Calculated properties

When monoclinic As2 B6 N3 Sb1 (Cm, #8) is calculated with DFT-r2SCAN, the E_form is 0.1 eV atom⁻¹. When CaAgTeBr (R-3m) (on the lattice of CaAgTeI) is calculated with DFT-r2SCAN, the mh* (harmonic average over directions) is 0.595 m_0. We ran DFT-PBEsol on tetragonal Ag1 Al1 O4 Ti1 (I-4, #82) (remark: doubtful) and found that its mh* (harmonic average over directions) is 3.596 m_0. We ran DFT-PBEsol on monoclinic As1 K3 P2 (C2/c, #15) (-0.8% [100] uniaxial strain) and found that its strain energy is -0.145 meV/atom and its σ_uniaxial (tensile > 0) is 0.164 GPa. We ran RPA@r2SCAN on cubic calcium peroxide (Fm-3m, #225) (remark: doubtful: a missing or small moment may come from starting with too little spin, or none) and found that its E_form is -1.5 eV atom⁻¹. Experimentally, CaO2 (C11, I4/mmm) has a formation enthalpy of -652.7 kJ/mol, or -2.255 eV/atom (298.15 K). We ran GFN1-xTB (tight binding) on VNb7 (P4/mmm) and found that its G_VRH is 42.35 GPa, its Young's modulus (Voigt–Reuss–Hill average) is 114.1 GPa, its elastic tensor component C11 is 191.2 GPa, its elastic tensor component C12 is 77.11 GPa, its elastic tensor component C13 is 104.5 GPa and its elastic tensor component C33 is 165.2 GPa. We ran SevenNet-0 (machine-learned potential) on BaMgSbH (P4/nmm) and found that its G_VRH is 14.77 GPa, its Young's modulus (Voigt–Reuss–Hill average) is 38.08 GPa, its elastic tensor component C11 is 73.25 GPa, its elastic tensor component C12 is 28.17 GPa, its elastic tensor component C13 is 25.94 GPa and its elastic tensor component C33 is 23.79 GPa. We ran DFT-PBEsol on rhombohedral Si3 Ta3 W1 (R3m, #160) and found that its density of states N(E) averaged over approximately EF ± 0.2 eV is 0.551 states/eV per atom.